With PBEsol, we obtain for a neutral As vacancy (site 1 of 2) in TaNb$_5$As$_2$P$_4$ (space group Cm) (36 atoms/cell) a N(E) within ~0.4 eV of E$_F$ of 0.359 states/eV per atom.
Calculations on Y substituting for Ti in 1T-TiSe2 (space group P-3m1) (1 in 9) with LDA yield a N(E) within ~0.4 eV of E$_F$ of 0.302 states/eV per atom.
With HSE06, we obtain for TiRh$_5$ (space group Cmmm) a N(E) within ~0.4 eV of E$_F$ of 0.692 states/eV per atom.
Calculations on a neutral O vacancy (next to 5 Sc and 1 Zr) in Sc$_3$ZrO (space group Cm) (30 atoms/cell) with PBEsol yield a N(E) within ~0.4 eV of E$_F$ of 1.122 states/eV per atom.
Calculations on Zr at a substitutional site in molybdenum (Mo) (space group Im$\bar{3}$m) (1-in-32 replacement) with HISS yield a N(E) within ~0.4 eV of E$_F$ of 0.376 states/eV per atom.
Calculations on Ir$_4$Rh$_4$Zn$_4$Al$_3$In (space group P$\bar{4}$2m) with HSE06 (remark: doubtful) yield a N(E) within ~0.4 eV of E$_F$ of 0.229 states/eV per atom.
Calculations on Sc at the Ta position in TaFe$_4$Zn (space group F$\bar{4}$3m) (1-in-4 replacement) with r2SCAN yield a N(E) within ~0.4 eV of E$_F$ of 0.724 states/eV per atom, a spin polarization near E$_F$ of -25.48 %, a total magnetization of the cell of 30.16 μB and a max. atomic spin moment m$_s$ of 2.307 μB.
Calculations on MgSc$_3$N (space group P1) with HSE06 yield a N(E) within ~0.4 eV of E$_F$ of 0.604 states/eV per atom.